With r²SCAN+rVV10, we obtain for tetrakis(dimethylamido)hafnium adsorbed on a full inhibitor layer of (dimethylamino)trimethylsilane (bound by SiMe3(NMe2) + H* → SiC3H9* + C2H7N; 2.5 per nm²), less one molecule per cell, on non-crystalline HfO2 with 6.7 surface OH groups per square nanometer (1.19 nm² cell) (remark: one patch of a glass that a learned potential made) a closest approach of the molecule's H to any surface Hf atom of 2.69 Å, a z-position of the precursor Hf relative to the top heavy atom of the undisturbed layer of 0.2 Å and a Bader net charge of the adsorbate of 0.01 e.